Task: estimate the HSE06 result for a neutral In-on-Ga antisite (site 2 of 4) in In2Ga2P3As (Pm) (32-atom cell).
Answer: theoretical maximum gap around the Fermi energy 1.270 eV and theoretical occupied-unoccupied gap 1.270 eV

Task: estimate the r2SCAN result for a neutral La interstitial in La2Pt3AuAl4 (P-4m2) (40-atom cell).
Answer: DOS within ~0.4 eV of EF 0.513 states/eV per atom

Q: What does HISS give for ZnSnSb2 (I-42d)?
A: The theoretical maximum gap around the Fermi energy is 0.704 eV and the theoretical occupied-unoccupied gap is 0.704 eV.
Experiment gives ZnSnSb2 (I-42d) a band gap of 0.4 eV (chalcopyrite).

Q: What does r2SCAN give for a (100) slab of RuIn3 (thickness ~7 Å, Ga replacing the outermost In atoms)?
A: The DOS within ~0.2 eV of EF is 0.265 states/eV per atom.

Task: estimate the r2SCAN+D3(BJ) result for a sheet of MnS2O6F2 (P-3) (2 layers).
Answer: cleavage energy 0.18 J m-2

Q: What does PBEsol give for Y4Pd2Ag (R-3m, No. 166) (remark: without LO-TO splitting)?
A: The ω_max(Γ) is 164 cm^-1.

Q: What does SevenNet-l3i5 (machine-learned potential) give for a (001)-oriented surface of Ag2ZnF5 (Cmcm, No. 63) (10.6-Å-thick slab)?
A: The specific surface energy is 0.14 J m-2.

Task: estimate the PBEsol result for Pb substituting for Sn in PtPd9Sn2 (P4/mmm) (1 in 8).
Answer: DOS within ~0.4 eV of EF 0.917 states/eV per atom

Task: estimate the N12-SX result for a (11-20)-oriented surface of MgInVCl6 (P312, No. 149) (12.6-Å-thick slab).
Answer: magnetic moment 0.22 Bohr magnetons per atom

Q: What does HSE06 give for a (001) slab of RbAgS3 (ca. 10 Å thick, in the ordered crystal's own setting, outermost S sites occupied by Se)?
A: The theoretical smallest direct gap is 2.334 eV.

Q: What does r2SCAN give for a neutral V_Co center in MoCoGa (I4mm, No. 107) (27-atom host supercell, chemical potentials taken from the elemental phases) (remark: doubtful)?
A: The energy of formation is 0.97 eV.

Task: estimate the PBEsol result for a (10-10)-oriented surface of YScIr (P-62m, No. 189) (12.2-Å-thick slab).
Answer: specific surface energy 1.24 J m-2

Q: What does r2SCAN give for BaPd3O4 (Pm-3n, No. 223)?
A: The mass density is 8.099 g/cm³, the mean nearest-neighbour distance is 2.172 Å, the unit-cell edge length a is 5.976 Å and the average distance d_avg from Pd to the 4 nearest atoms is 2.113 Å.

Q: What does r2SCAN+rVV10 give for Ti substituting for Si in Fe3Si (Fm-3m) (1 in 8) (remark: doubtful)?
A: The DOS within ~0.4 eV of EF is 0.741 states/eV per atom, the spin polarisation near the Fermi level is -40.32 %, the total spin magnetic moment of the cell is 51.86 μB and the highest spin moment of any atom is 2.719 μB.

Q: What does r2SCAN give for Hg5ZnS6 (P3m1, No. 156)?
A: The theoretical occupied-unoccupied gap is 0.045 eV.

Q: What does optB88-vdW give for an Ag_Rh center in Hf2RuRh (Fm-3m, No. 225) (1-in-8 replacement) (remark: doubtful: it includes the strain energy of another functional's geometry)?
A: The substitution energy E_sub is 2.10 eV.

Task: estimate the HSE06 result for a (010)-oriented surface of CuMoO4-III (14.5-Å-thick slab) (remark: not the ground state).
Answer: E_vac − E_CBM 5.25 eV

Task: estimate the vdW-DF3-opt1 result for a (001)-oriented surface of ScNi8P2 (C2/m, No. 12) (20.2-Å-thick slab).
Answer: DOS within ~0.2 eV of EF 0.688 states/eV per atom

Q: What does r2SCAN give for a neutral As_Al center (site 1 of 2) in Ga4Al2PAs5 (P1, No. 1) (24-atom host supercell, chemical potentials taken from the elemental phases)?
A: The energy of formation is 2.84 eV.

Task: estimate the PET-MAD-S 1.6 (machine-learned potential) result for Rb4HfTe4 (I-42m, No. 121).
Answer: formation energy -1.25 eV atom⁻¹

Task: estimate the TM result for a Sn_Cr center in MgCr3VS8 (R3m, No. 160) (1-in-6 replacement) (remark: doubtful: it includes the strain energy of another functional's geometry).
Answer: substitution energy E_sub 0.60 eV

Q: What does PBEsol give for the (100) surface of CrAs2 (C2/m) (11.5 Å film) (remark: doubtful)?
A: The magnetic moment is 0.06 Bohr magnetons per atom.

Task: estimate the HSE06 result for CaNb2IrPt (Fmm2, No. 42).
Answer: theoretical Eg 0.00 eV

Q: What does HSE06 give for Sc3AsSe2 (C2/m, No. 12)?
A: The DOS within ~0.4 eV of EF is 0.392 states/eV per atom, the Voigt–Reuss–Hill shear modulus is 53.51 GPa, the Hill-averaged Young's modulus is 133.6 GPa, the Poisson's ratio νH in the Hill approximation is 0.248, the polycrystalline P-wave velocity is 5.638 km/s and the speed of sound (shear waves, polycrystal) is 3.264 km/s.